(100) tetragonal zirconia surface, 7.2-Å-thick slab
functional: r²SCAN
remark: doubtful: it includes the strain energy of another functional's geometry
surface energy: 1.18 J/m²
measured: ZrO2 (tetragonal, P42/nmc): mean surface energy = 0.9 J/m² (powder, nanostructure, surface enthalpy, nanocrystalline, area from XRD crystallite size, oxide melt solution calorimetry)

(110) indium antimonide-I surface, 9.4-Å-thick slab
functional: GGA-PBE
surface energy: 0.35 J/m²

(001) ordered Hf₀.₆Zr₀.₄ surface (C2/m, monoclinic), 21.7-Å-thick slab
functional: GGA-PBE
surface energy: 1.83 J/m²

(100) NbTiGe₂Si₂ surface (C2, monoclinic), 6.4-Å-thick slab
functional: GGA-PBE
remark: doubtful: it includes the strain energy of another functional's geometry
surface energy: 1.66 J/m²